{"compound": "(110)-oriented orthorhombic Zr2Ru3PdSi3 surface", "space_group": "#38", "system": "slab thickness = 5.3 Å", "method": "hybrid DFT (HSE06)", "remark": "doubtful: it includes the strain energy of another functional's geometry", "E_surf [J/m2]": 2.19}
{"compound": "Mg2ZnN2", "space_group": "I4/mmm", "system": "(110) surface, 6.6 Å film", "method": "DFT (r2SCAN)", "E_surf [J/m2]": 0.72}